- Mg-doped polar orthorhombic Hf0.5Zr0.5O2 (Pca2₁) with Mg on 6.25% of cation sites and charge-compensating vacancies on 3.12% of O sites, (001) film at 0% biaxial strain, one quasi-random Hf15Zr15Mg2O62 cell, uniform polarization reversal with the polar and spacer layers swapping roles: r2SCAN+rVV10 (remark: this method missed its lab check; real films switch at far lower fields) intrinsic coercive field from the path's steepest slope (forward) 9.0 MV/cm, intrinsic coercive field from the path's steepest slope (backward) 4.0 MV/cm
- La-doped polar orthorhombic Hf0.75Zr0.25O2 (Pca2₁) with La on 6.25% of cation sites and charge-compensating vacancies on 1.56% of O sites, stress-free, one quasi-random Hf23Zr7La2O63 cell, uniform polarization reversal with the polar and spacer layers swapping roles: r²SCAN (remark: the same calculation in r2SCAN+rVV10 missed its lab check; real films switch at far lower fields) intrinsic coercive field from the path's steepest slope (forward) 11.8 MV/cm, intrinsic coercive field from the path's steepest slope (backward) 6.1 MV/cm
- polar orthorhombic (Pca21) ZrO2 with Ba on 3.12% of the cation sites and Nb on 6.25% of the cation sites, stress-free, one quasi-random Zr29Nb2BaO64 cell, uniform polarization reversal with the polar and spacer layers swapping roles: LDA (remark: the same calculation in r2SCAN+rVV10 missed its lab check; real films switch at far lower fields) intrinsic coercive field from the path's steepest slope (forward) 9.4 MV/cm, intrinsic coercive field from the path's steepest slope (backward) 9.4 MV/cm
- Ca and Hf co-doped wurtzite AlN (16.7% and 16.7% of cation sites, respectively), (0001) film at +2% biaxial strain, one quasi-random Al32Ca8Hf8N48 cell, uniform polarization reversal through the layered hexagonal structure: LDA (remark: the same calculation in r2SCAN+rVV10 missed its lab check; real films switch at far lower fields) intrinsic coercive field from the path's steepest slope (forward) 17.5 MV/cm, intrinsic coercive field from the path's steepest slope (backward) 17.3 MV/cm